Computed values

rutile lead dioxide (-0.5% biaxial strain in the (110) plane) was studied in HSE12s, where its computed band-gap energy equals 0.23 eV. In the lab, unstrained PbO2 (β, P42/mnm) shows an optical gap of 1.7 eV.
MgAsP [Pna2₁] was studied in DD-RSH-CAM, where its computed band-gap energy equals 2.12 eV.
Tl₃PoF [Pm3̄m] was studied in DFT (r2SCAN), where its computed band-gap energy equals 0.00 eV.
Sc₄RuPd₂Zn [R3̄m] was studied in TM, where its computed band-gap energy equals 0.00 eV.